Calculated properties

When the (10-10) surface of Y4Zn3Sn (R-3m) (7.3 Å film) is calculated with HSEsol, the work function is 3.4 eV.
When CdMg3KP3 (Pmm2, No. 25) is calculated with mBEEF, the volume is 24 Å³/atom.
When the (11-20) surface of RbHgBiBr6 (P312) (11.0 Å film) is calculated with mBEEF (remark: doubtful: it includes the strain energy of another functional's geometry), the surface energy is 0.1 J/m2.
We ran optB88-vdW on GaZnNb (P4/nmm, No. 129) (remark: doubtful: it includes the strain energy of another functional's geometry) and found that its formation energy is -0.2 eV/atom.
We ran PET-OMat-S (machine-learned potential) on the neutral I vacancy in a sheet of UNI (24-atom cell, from the pure elements) and found that its formation energy is 2.5 eV.
When a thin (0001)-oriented layer of Co5Ru2 (about 14 Å thick ({111} on the underlying cubic axes), with Fe for the outermost Ru) is calculated with HISS, the work function is 4.7 eV.
We ran r2SCAN+D3(BJ)-ATM+SOC on a (11-20)-oriented surface of MoNbTi (P3m1, No. 156) (11.2 Å film) and found that its density of states within about 0.2 eV of the Fermi level is 1.131 states/eV per atom.
When Au4CuInSn6 (R3) is calculated with r²SCAN, the density of states within about 0.4 eV of the Fermi level is 0.372 states/eV per atom.
We ran GGA-PBEsol on MgHf2S4 (C2/m) and found that its volume is 19 Å³/atom.
We ran HSE06 on Sc substituting for Zr in Ta3ZrC4 (Pmmm, No. 47) (1 in 4) (remark: doubtful: it includes the strain energy of another functional's geometry) and found that its substitution energy is -0.1 eV.
When a (001)-oriented surface of strontium nitride fluoride (Fd-3m, No. 227) (7.9 Å film) is calculated with vdW-DF2, the computed band gap is 0.5 eV.
We ran r²SCAN on a (101)-oriented surface of Ru5V4Sc (P4/mmm, No. 123) (11.8 Å film) and found that its mean distance to the nearest neighbour is 2.487 Å, its distance between the film's outermost nuclei is 10.88 Å and its shortest distance between two atoms is 2.295 Å.